First-principles data

Crystal; Symmetry; Case; Method; Remark; A_iso(⁶⁹Ga) [MHz]; ⁶⁹Ga anisotropic hyperfine parameter b (A∥ = a + 2b) [MHz]
wurtzite GaN; P63mc; vacancy of Ga next to interstitial H, charge +1, spin 3/2, about Cs symmetry, nucleus: Ga with 4 N at 1.93 to 1.95 Å, 1.95 Å from the atom with the most spin, mean of 2 alike; PBEsol on HSE06 geometries; "a state with opposed spins is lower; the ground state is unsure; the isotropic part lacks core polarization"; -28.0; 1.00